First-principles data

| crystal | case | theory | remark | result |
|---|---|---|---|---|
| clean NiSi(010) (Pnma setting, b the shortest axis) | C atom (in C4H10Al; bonded to 2 H, C and Al) of reacted AlEt3 (split into C4H10Al (on Ni) and C2H5 (on Si)), coverage 0.89 per nm² | RPBE ΔSCF on r2SCAN+rVV10 geometries | its lab check passed, but had no case like this; the thin slab distorts; the surface is metastable, as it has a lower form; other products may be lower | core-level C 1s binding energy (from the Fermi level, calibrated to one measured line) 283.74 eV |
| N vacancy near the interface of Si3N4 deposited on the polar faces of GaN | 3.9 Å into the GaN from interface 1, the Ga face, (0001), of GaN against Si3N4, at a site bonded to 4 Ga | HSE06 | one site in one model; a metastable level; this method missed its lab check | vertical level above valence band of GaN (charge +3 to +2) 1.47 eV; relaxation energy after the vertical transition (charge +3 to +2) 0.95 eV; mass-weighted displacement ΔQ between the charge states (+3/+2) 4.0 amu^½ Å |